First-principles data

- a-InGaZnO (In:Ga:Zn = 2:1:2), O atom (bonded to 2 In, 1 Ga and 1 Zn; 2.79 Å from the defect) at an O vacancy holding two H (charge +2; as one H on metal and a hydroxyl; the missing O was bonded to 2 In and 1 Zn; nearest metals In at 1.8 Å, Zn at 2.5 Å, Zn at 2.7 Å, In at 2.8 Å and Zn at 3.2 Å): HSE06 on r²SCAN geometries (remark: such values missed their lab check; a learned potential made the glass; the structure isn't a minimum in HSE06; includes a lasting rearrangement of the glass; the sign means little, as η is near 1) quadrupole coupling C_Q of ¹⁷O 4.00 MHz
- Ga-Zn-O in the amorphous phase (Ga:Zn at. ratio 1:1), O atom (bonded to 2 Ga and 1 Zn; 3.90 Å from the defect) at interstitial H (charge -1; as H on metal; nearest metals Zn at 1.7 Å, Zn at 1.7 Å, Zn at 2.8 Å, Zn at 3.1 Å and Ga at 3.2 Å): r2SCAN meta-GGA (remark: such values missed their lab check; a learned potential made the glass; usually not the lowest form at this charge) quadrupole coupling C_Q of ¹⁷O 3.95 MHz, field-gradient asymmetry η 0.55
- a-InGaZnO (In:Ga:Zn = 2:1:3), O atom (neighbours Ga at 1.87 Å (which has 4 O), Ga at 1.92 Å (4 O), Zn at 2.00 Å (4 O); 1.8 Å from the defect) at an O vacancy (charge +2; the missing O was bonded to 1 In, 1 Ga and 2 Zn; nearest metals Zn at 2.2 Å, Ga at 2.3 Å, Zn at 2.4 Å, In at 2.6 Å and Zn at 3.4 Å): LAK on r²SCAN geometries (remark: such values missed their lab check; a learned potential made the glass; the sign means little, as η is near 1) quadrupole coupling C_Q of ¹⁷O 2.79 MHz, field-gradient asymmetry η 0.94
- In-Ga-O in the amorphous phase (In:Ga at. ratio 1:2), O atom (bonded to 3 Ga; 2.74 Å from the defect) at an O vacancy holding one H (charge -1; as H on metal; the missing O was bonded to 2 In and 2 Ga; nearest metals In at 1.8 Å, Ga at 2.0 Å, In at 2.1 Å, Ga at 2.5 Å and Ga at 3.7 Å): r2SCAN meta-GGA (remark: such values missed their lab check; a learned potential made the glass; metals trap two of the electrons, and in HSE06 such forms are almost never as stable as charge +1) quadrupole coupling C_Q of ¹⁷O 5.72 MHz, field-gradient asymmetry η 0.13
- amorphous form of Ga2O3, O atom (bonded to 4 Ga at 1.96 to 2.06 Å), defect-free, quenched sample 6: r²SCAN with semicore states (remark: such values missed their lab check; a learned potential made the glass) quadrupole coupling C_Q of ¹⁷O -1.84 MHz
- In-Ga-O in the amorphous phase (In:Ga at. ratio 1:5), O atom (bonded to 1 In and 2 Ga at 1.85 to 2.48 Å), defect-free, quenched sample 6: r²SCAN with semicore states (remark: such values missed their lab check; a learned potential made the glass) quadrupole coupling C_Q of ¹⁷O 4.57 MHz
- amorphous Ga-Zn oxide (Ga:Zn = 5:1), O atom (bonded to 3 Ga; 2.30 Å from the defect) at an O vacancy (charge 0; the missing O was bonded to 3 Ga; nearest metals Ga at 1.5 Å, Ga at 1.6 Å, Ga at 2.3 Å, Ga at 3.4 Å and Ga at 3.4 Å): LAK on r²SCAN geometries (remark: such values missed their lab check; a learned potential made the glass) quadrupole coupling C_Q of ¹⁷O 4.59 MHz
- amorphous In-Ga-Zn oxide (In:Ga:Zn = 1:4:1), O atom (bonded to 1 In, 2 Ga and 1 Zn; 2.59 Å from the defect) at an O vacancy (charge 0; the missing O was bonded to 1 In, 2 Ga and 1 Zn; nearest metals Ga at 1.5 Å, Zn at 1.7 Å, Ga at 2.3 Å, In at 2.3 Å and Ga at 3.5 Å): LAK on r²SCAN geometries (remark: such values missed their lab check; a learned potential made the glass) quadrupole coupling C_Q of ¹⁷O 0.87 MHz
- a-InGaZnO (In:Ga:Zn = 2:1:1), O atom (bonded to 3 In and 1 Zn; 2.73 Å from the defect) at an O vacancy holding one H (charge +1; as H on metal; the missing O was bonded to 1 In and 2 Ga; nearest metals Ga at 1.7 Å, Ga at 2.2 Å, In at 2.3 Å, In at 3.0 Å and Zn at 3.4 Å): HSE06 on r²SCAN geometries (remark: such values missed their lab check; a learned potential made the glass) quadrupole coupling C_Q of ¹⁷O -0.95 MHz
- InGaZnO4 (amorphous, low density, 5.24 g/cm³), O atom (of a hydroxyl; neighbours Zn at 1.90 Å (which has 4 O), In at 2.14 Å (5 O); H at 0.972 Å; 0.97 Å from the defect) at interstitial H (charge +1; as a hydroxyl; nearest metals Zn at 2.5 Å, In at 2.7 Å, Zn at 3.0 Å, Zn at 3.1 Å and Ga at 3.4 Å): HSE06 on r²SCAN geometries (remark: such values missed their lab check; a learned potential made the glass; includes a lasting rearrangement of the glass) quadrupole coupling C_Q of ¹⁷O 7.41 MHz, field-gradient asymmetry η 0.67
- In-Zn-O in the amorphous phase (In:Zn at. ratio 2:1), O atom (bonded to 3 In and 1 Zn; to 3 In without the defect; 1.71 Å from the defect) at interstitial H (charge +1; as a hydroxyl; nearest metals Zn at 2.3 Å, Zn at 2.4 Å, In at 2.7 Å, Zn at 2.9 Å and In at 2.9 Å): LAK on r²SCAN geometries (remark: such values missed their lab check; a learned potential made the glass) quadrupole coupling C_Q of ¹⁷O -1.33 MHz
- In-Zn-O in the amorphous phase (In:Zn at. ratio 1:3), O atom (bonded to 1 In and 3 Zn; 3.84 Å from the defect) (the lower in coupling of 2 such) at an O vacancy (charge +2; the missing O was bonded to 4 Zn; nearest metals Zn at 2.2 Å, Zn at 2.4 Å, Zn at 2.5 Å, Zn at 2.8 Å and Zn at 3.5 Å): HSE06 on r²SCAN geometries (remark: such values missed their lab check; a learned potential made the glass) quadrupole coupling C_Q of ¹⁷O -2.64 MHz
- a-InGaZnO (In:Ga:Zn = 3:1:1), O atom (bonded to 3 In and 1 Ga; 3.33 Å from the defect) at an O vacancy with one H 4.0 Å away (charge -1; as H on metal; the missing O was bonded to 2 In and 2 Zn; the metals nearest to the vacant site are Ga at 1.6 Å, In at 1.6 Å, Zn at 2.1 Å, Ga at 3.2 Å and Zn at 3.4 Å): r2SCAN meta-GGA (remark: such values missed their lab check; a learned potential made the glass; it may ionize in a larger cell; metals trap two of the electrons, and in HSE06 such forms are almost never as stable as charge +1) quadrupole coupling C_Q of ¹⁷O -2.82 MHz, field-gradient asymmetry η 0.67
- amorphous In2O3, O atom (bonded to 4 In; 3.44 Å from the defect) at an O vacancy (charge 0; the missing O was bonded to 3 In; nearest metals In at 1.8 Å, In at 2.0 Å, In at 2.6 Å, In at 3.5 Å and In at 3.8 Å): LAK on r²SCAN geometries (remark: such values missed their lab check; a learned potential made the glass; the structure isn't a minimum in HSE06) quadrupole coupling C_Q of ¹⁷O -2.03 MHz
- amorphous Ga-Zn oxide (Ga:Zn = 2:1), O atom (bonded to 2 Ga and 1 Zn; 2.35 Å from the defect) at interstitial H (charge -1; as H on metal; nearest metals Ga at 1.6 Å, Ga at 2.0 Å, Ga at 2.5 Å, Ga at 3.1 Å and Zn at 3.4 Å): LAK on r²SCAN geometries (remark: such values missed their lab check; a learned potential made the glass; usually not the lowest form at this charge) quadrupole coupling C_Q of ¹⁷O 4.91 MHz
- amorphous Ga-Zn oxide (Ga:Zn = 1:2), O atom (bonded to 2 Ga and 2 Zn at 1.89 to 2.21 Å), defect-free, quenched sample 7: r²SCAN with semicore states (remark: such values missed their lab check; a learned potential made the glass) quadrupole coupling C_Q of ¹⁷O -3.06 MHz
- a-InGaZnO (In:Ga:Zn = 1:3:6), O atom (bonded to 1 In and 3 Zn at 1.90 to 2.21 Å), defect-free, quenched sample 8: LAK on r²SCAN geometries (remark: such values missed their lab check; a learned potential made the glass) quadrupole coupling C_Q of ¹⁷O -2.53 MHz
- a-InGaZnO (In:Ga:Zn = 4:1:1), O atom (bonded to 3 In and 2 Zn at 2.18 to 2.34 Å), defect-free, quenched sample 6: r²SCAN with semicore states (remark: such values missed their lab check; a learned potential made the glass; the sign means little, as η is near 1) quadrupole coupling C_Q of ¹⁷O -2.26 MHz
- In-Ga-O in the amorphous phase (In:Ga at. ratio 3:1), O atom (bonded to 3 In and 1 Ga; 2.66 Å from the defect) at an O vacancy holding two H (charge 0; as two H on metals; the missing O was bonded to 2 In and 2 Ga; nearest metals Ga at 1.8 Å, In at 2.3 Å, Ga at 2.5 Å, In at 2.6 Å and Ga at 3.5 Å): LAK on r²SCAN geometries (remark: such values missed their lab check; a learned potential made the glass) quadrupole coupling C_Q of ¹⁷O -3.98 MHz
- amorphous In-Ga-Zn oxide (In:Ga:Zn = 10:1:1), O atom (bonded to 4 In at 2.11 to 2.53 Å), defect-free, quenched sample 7: LAK on r²SCAN geometries (remark: such values missed their lab check; a learned potential made the glass) quadrupole coupling C_Q of ¹⁷O -0.89 MHz
- a-InGaZnO (In:Ga:Zn = 3:2:1), O atom (bonded to 1 In, 1 Ga and 1 Zn; 2.82 Å from the defect) at interstitial H (charge -1; as H on metal; nearest metals In at 1.8 Å, In at 1.9 Å, In at 2.7 Å, In at 3.0 Å and Zn at 3.2 Å): r2SCAN meta-GGA (remark: such values missed their lab check; a learned potential made the glass; usually not the lowest form at this charge) quadrupole coupling C_Q of ¹⁷O 5.37 MHz, field-gradient asymmetry η 0.53
- In-Zn-O in the amorphous phase (In:Zn at. ratio 1:2), O atom (bonded to 1 In and 3 Zn; 3.40 Å from the defect) at interstitial H (charge -1; as a hydroxyl; nearest metals Zn at 2.2 Å, Zn at 2.5 Å, Zn at 2.6 Å, In at 2.8 Å and In at 2.9 Å): HSE06 on r²SCAN geometries (remark: such values missed their lab check; a learned potential made the glass; it may ionize in a larger cell; metals trap two of the electrons, and in HSE06 such forms are almost never as stable as charge +1) quadrupole coupling C_Q of ¹⁷O 1.95 MHz
- a-InGaZnO (In:Ga:Zn = 1:1:2), O atom (bonded to 1 In, 1 Ga and 2 Zn at 1.85 to 2.23 Å), defect-free, quenched sample 7: LAK on r²SCAN geometries (remark: such values missed their lab check; a learned potential made the glass) quadrupole coupling C_Q of ¹⁷O -3.00 MHz
- a-InGaZnO (In:Ga:Zn = 2:3:1), O atom (bonded to 2 Ga; 3.94 Å from the defect) at interstitial H (charge -1; as a hydroxyl; nearest metals Ga at 2.3 Å, Zn at 2.5 Å, Zn at 2.8 Å, Ga at 2.9 Å and In at 2.9 Å): r2SCAN meta-GGA (remark: such values missed their lab check; a learned potential made the glass; it may ionize in a larger cell; metals trap two of the electrons, and in HSE06 such forms are almost never as stable as charge +1) quadrupole coupling C_Q of ¹⁷O 5.23 MHz, field-gradient asymmetry η 0.76